Simulation summary

At the GGA-PBE level, PtSeTe (space group P3m1) shows a DOS near EF (about ±0.4 eV) of 0.313 states/eV per atom.
According to GGA-PBEsol, a neutral native Sn interstitial (Sn(i)) in kesterite-type CZTS (simulation box of 32 atoms) has a maximum host-atom displacement Δr_max of 1.894 Å.
According to GGA-PBE, the (11-20) surface of Ga2PSb (space group R3m) (8.3 Å film) has an average nearest-neighbor distance of 2.449 Å, a distance between the top and bottom atomic planes of the slab of 7.301 Å and a min. internuclear distance of 2.358 Å.
At the GGA-PBEsol level, the Ti2ZrHf2N5(110) surface (space group I4/mmm) (4.4 Å thick film) shows a work function φ of 2.80 eV.
At the AM05 level, the In5Sb4Bi(100) surface (space group Imm2) (4.7 Å thick film) (remark: doubtful: it includes the strain energy of another functional's geometry) shows a surface formation energy of 0.32 J m-2.
According to GGA-PBE, substitutional Nb on the Hf site (Nb(Hf)) in ordered Hf0.5Ti0.5Si2 (space group F222) (substituted fraction x = 1/6) has a DOS near EF (about ±0.4 eV) of 0.328 states/eV per atom.
According to r²SCAN, ordered Sn0.5Ge0.5 (space group F-43m) (remark: doubtful) has a DOS near EF (about ±0.2 eV) of 0.013 states/eV per atom.
At the PET-MAD-S 1.6 (machine-learned potential) level, WGeSi (space group Cmcm) shows a polycrystalline shear modulus in the Voigt-Reuss-Hill approximation of 152.9 GPa, an E_Hill of 361.6 GPa, a ν_VRH of 0.183, a polycrystalline longitudinal sound velocity of 5.959 km/s, a transverse elastic wave velocity in the polycrystal of 3.712 km/s and a Debye characteristic temperature from elastic data of 503.0 K.